We ran r2SCAN+rVV10 on neutral interstitial arsenic in La2Co4Ge3As [P4mm] (30-atom cell, from the pure elements) (remark: doubtful: it includes the strain energy of another functional's geometry) and found that its formation enthalpy is 2.51 eV.
When neutral interstitial oxygen in intermetallic VNi2Zn [P4/mmm] (32-atom cell, from the pure elements) is calculated with r2SCAN, the formation enthalpy is -0.18 eV.
When a neutral gallium-on-sulfur antisite (site 2 of 4) in ordered Ga0.625Al0.375Se0.5S0.5 [P3m1] (48-atom cell, from the pure elements) is calculated with r2SCAN+D3(BJ), the formation enthalpy is 3.56 eV.
We ran MS-PBEl on a neutral ytterbium-on-bismuth antisite in intermetallic YbPdBi [F-43m] (24-atom cell, from the pure elements) (remark: doubtful: it includes the strain energy of another functional's geometry) and found that its formation enthalpy is 0.66 eV.
We ran r2SCAN on a neutral magnesium-on-indium antisite in intermetallic MgPd3In3 [R-3m] (28-atom cell, from the pure elements) and found that its formation enthalpy is -0.32 eV.
We ran MACE-MPA-0 (machine-learned potential) on a neutral zinc vacancy defect (14-fold site) in intermetallic Cu4Zn8Sn [C2/m] (26-atom cell, from the pure elements) and found that its formation enthalpy is 0.50 eV.
When a neutral chromium vacancy defect in intermetallic Nb2CrMn [P4/mmm] (32-atom cell, from the pure elements) is calculated with LDA (remark: doubtful: it includes the strain energy of another functional's geometry), the formation enthalpy is 1.85 eV.
We ran PBEsol on a neutral oxygen vacancy defect (site 2 of 2) in calcium titanium oxide CaTi4O8 [R-3m] (26-atom cell, from the pure elements) and found that its formation enthalpy is 5.84 eV.
We ran AM05 on a neutral Zr vacancy (13-fold site) in Zr6RhAs2 [P31m] (27-atom cell, from the pure elements) (remark: doubtful: it includes the strain energy of another functional's geometry) and found that its formation enthalpy is 3.27 eV.
We ran HSE06 on a neutral barium vacancy defect in barium silver gold arsenide Ba2AgAuAs2 [P-6m2] (24-atom cell, from the pure elements) (remark: doubtful: it includes the strain energy of another functional's geometry) and found that its formation enthalpy is 4.38 eV.
We ran PBEsol on a neutral magnesium vacancy defect (11-fold site) in intermetallic CaMg6In4 [P-6m2] (33-atom cell, from the pure elements) (remark: doubtful: the cells may differ in a second way, such as a distortion that only some of them made, so their differences needn't come from the stated change) and found that its formation enthalpy is 0.85 eV.
We ran MACE-MPA-0 (machine-learned potential) on a neutral I vacancy (2-fold site) in Zr6CI12 [R-3] (38-atom cell, from the pure elements) and found that its formation enthalpy is 2.57 eV.